Simulation summary

| formula | system | method | remark | result |
|---|---|---|---|---|
| reaction Al(N(CH3)2)Br2* → Al(N(CH3)2)Br* + Br* on Al-terminated D023-ZrAl3(110) | - | rev-vdW-DF2 | - | Al-Br distance in the transition state (breaking bond) 3.05 Å; magnitude of the transition state's imaginary frequency (rigid slab) 42 cm-1; net Bader charge on the adsorbate in the transition state -1.28 e; zero-point correction to the forward barrier -0.01 eV |
| P21/c monoclinic phase of HfO2 with Ca dopants on 3.12% of cation sites and Mo co-dopants on 3.12% | no applied stress, one SQS realization with cell contents Hf30CaMoO64 | r2SCAN meta-GGA | not checked against measurements | shortest edge of the pseudocubic cell 5.118 Å; middle edge of the pseudocubic cell 5.186 Å; longest edge of the pseudocubic cell 5.296 Å |
| β-Si3N4(0001) (NH2: 6.0/nm², NH: 6.0/nm²) | reaction N-SiHCl2* + NH2 → N-SiCl2* + NH3 (hydrogen abstraction by a radical; following N-H* + SiHCl3 → N-SiHCl2* + HCl; the grafted Si is bonded to one NH of the surface), simulation cell of area 1.50 nm² | r2SCAN+rVV10 | charges from the smooth valence density | Bader charge of the reacting Si atom at the transition state 2.77 e; Bader charge of the reacting H atom at the transition state -0.43 e; Bader charge of the reacting N atom at the transition state -0.92 e |
| reaction AlH2(acac)* → AlH(acac)* + H* on Al-terminated NiAl(100) | acac: acetylacetonate | RPBE//rev-vdW-DF2 | - | energy of the transition state relative to the gas-phase reactant -1.66 eV |
| the gas-phase oxygen transfer RhH(PF3)3 + N2O → RhH(O)(PF3)3 + N2 | - | transition-state theory with Eckart tunneling on PBE0-D3(BJ)//ωB97X-D3(BJ) | the same calculation in ωB97M-V missed its lab check on rates; needs a change of spin, so may be far slower; a far lower saddle may exist | log10 of the rate constant in cm³ molecule⁻¹ s⁻¹ (100 °C, singlet path, high-pressure limit) -39.8; log10 of the rate constant in cm³ molecule⁻¹ s⁻¹ (200 °C, singlet path, high-pressure limit) -34.2; log10 of the rate constant in cm³ molecule⁻¹ s⁻¹ (300 °C, singlet path, high-pressure limit) -30.4; log10 of the rate constant in cm³ molecule⁻¹ s⁻¹ (400 °C, singlet path, high-pressure limit) -27.8 |
| cubic Y2O3 | defect pair of an aluminum atom occupying an yttrium lattice site and a hydrogen interstitial (Al_Y–H_i), charge 0, spin 1/2, on the Y site with 6 O at a mean 2.28 Å, about C1 symmetry, nucleus: O with 4 Y at 2.27 to 2.28 Å and 1 H at 2.59 Å, 2.59 Å from the atom with the most spin | HSE06 hybrid DFT | this charge is never the stable one | net p spin on the atom (in its PAW sphere) 0.032 electrons |
| rock salt MgO | defect pair of a titanium atom occupying a magnesium lattice site and a magnesium monovacancy (TiMg–VMg), charge +2, spin 1, about C2v symmetry, nucleus: O with 6 Mg at 2.08 to 2.14 Å, 2.94 Å from the atom with the most spin, mean of 2 alike | HSE06 hybrid DFT | HSE06, which gave the structure, may spread the hole too far | principal ¹⁷O hyperfine value (smallest in size) 1.64 MHz; principal ¹⁷O hyperfine value (middle in size) 1.68 MHz; principal ¹⁷O hyperfine value (largest in size) -6.51 MHz; core-polarization part of the isotropic ¹⁷O hyperfine coupling 2.18 MHz |
| dissociation of adsorbed HCOOH into adsorbed HCOO and H on CH2CHCH2-precovered Rh(111) (3.0 CH2CHCH2 per nm²) | A = 1.01 nm² | r2SCAN+rVV10//rev-vdW-DF2 | the same calculation in rev-vdW-DF2 missed its lab check on clean surfaces' barriers; the slab's lower magnetic state isn't used | activation barrier from the adsorbed reactant 0.19 eV; reverse activation barrier from the separately adsorbed products 1.16 eV; energy of the transition state less that on the clean surface, both relative to the gas -0.10 eV |
| clean Pd(111) surface | C atom (bonded to O and 2 C, and to Pd of the surface; C-O 1.32 Å, C-C 1.46 to 1.51 Å, C-surface Pd 2.19 Å) of intact adsorbed acetylacetone (enol), θ = 0.95 nm⁻² | r2SCAN ΔSCF on r2SCAN+rVV10 geometries | not checked against measurements | core-level C 1s binding-energy shift (relative to C bonded to O and 2 C in gaseous Hacac, 1.25, 1.43 and 1.50 Å from its heavy neighbours, after adding the adsorbate-free surface's work function) -2.07 eV; initial-state part of the C 1s shift (relative to C bonded to O and 2 C in gaseous Hacac, 1.25, 1.43 and 1.50 Å from its heavy neighbours, after adding the adsorbate-free surface's work function) 1.24 eV; final-state (screening) part of the C 1s shift (relative to C bonded to O and 2 C in gaseous Hacac, 1.25, 1.43 and 1.50 Å from its heavy neighbours, after adding the adsorbate-free surface's work function) -3.31 eV |
| bare Si(100), with buckled dimers (p(2×2)) | O atom (bonded to Mo, and to Si of the surface; O-Mo 1.89 Å, O-surface Si 1.68 Å) of intact adsorbed MoO2Cl2, coverage 0.85 per nm² | r2SCAN ΔSCF on r2SCAN+rVV10 geometries | not checked against measurements; at best metastable, as a reacted form is lower | initial-state part of the O 1s shift (relative to O bonded to Mo in gaseous MoO2Cl2) -0.23 eV |
| SiH3Cl adsorbate on RuSi(110) in the CsCl structure, terminated by both Ru and Si, carrying 7.2 preadsorbed Cl per nm² | A = 0.97 nm² | RPBE//rev-vdW-DF2 | the same calculation in rev-vdW-DF2 missed its lab check on clean surfaces; the layer rearranges into a higher form than its reference, and a lower one may exist; an adsorbed state may be short-lived; it may split as it lands | change in adsorption energy from the clean surface (positive if weaker) 1.32 eV |
| H-covered Ge(110) | neutral S atom on Ge's site, 1.36 nm² cell | rev-vdW-DF2//r2SCAN+rVV10 | r2SCAN+rVV10 missed its lab check; includes a rearrangement of the surface | segregation energy from the sixth atomic layer to the top atomic layer (negative if favourable) -0.86 eV; segregation energy from the sixth atomic layer to the second atomic layer (negative if favourable) -0.50 eV; segregation energy from the sixth atomic layer to the third atomic layer (negative if favourable) -0.12 eV |
| a Ga dangling bond (backed by two As and one O) with added NH2 near the interface of Al2O3 on Ga-terminated GaAs(001) | 0.7 Å into the GaAs from interface 1, the upper cation-terminated (001) face of GaAs against Al2O3 | HISS | one site in one model; the site was built around H, so may be tight; a lower structure may be missing; the passivant also bonds to other atoms; not checked against measurements | passivation reaction energy (negative if exothermic) exchanging atoms with N2 molecules and H2 molecules (Fermi level at mid-gap of GaAs) -1.98 eV; passivation reaction energy (negative if exothermic) from NH3, releasing 1/2 H2 (Fermi level at mid-gap of GaAs) -0.76 eV |
| AlN (hexagonal, P63mc) with 2.78% Se occupancy on the N site (1.3×10²¹ cm⁻³) | neutral dopants repeated periodically, r2SCAN lattice constants of the undoped host, site symmetry m (Cs), SOC neglected | TASK on r2SCAN geometries | not checked against measurements | shift on doping of the lowest level into which the valence band edge splits (majority spin) -0.568 eV; spectral weight of the lowest level into which the valence band edge splits (majority spin) 8 %; shift on doping of the second-lowest level into which the valence band edge splits (majority spin) 0.028 eV; spectral weight of the second-lowest level into which the valence band edge splits (majority spin) 89 % |
| Ga-Zn-O in the amorphous phase (Ga:Zn at. ratio 2:1) | O atom (neighbours Ga at 1.81 Å (which has 4 O), Ga at 1.85 Å (4 O), Zn at 1.93 Å (4 O)), pristine structure from quench run 1, 1 eV line broadening, absolute energy scale set by the measured peak of ZnO | r2SCAN with half a core hole | such values missed their lab check; a learned potential made the glass | onset of the O K-edge absorption (where the cross-section reaches 0.25 Mb) 533.29 eV; centroid of the O K-edge absorption (over 528 to 548 eV) 539.51 eV; peak energy of the O K-edge absorption (1st of 2 peaks) 537.9 eV; peak energy of the O K-edge absorption (2nd of 2 peaks) 545.7 eV |
| SiH2OH* dissociation to SiH2* + OH* on Mo5Si3(110)-Si | - | optB88-vdW//rev-vdW-DF2 | not checked against measurements | reaction energy (each species adsorbed separately) 0.33 eV |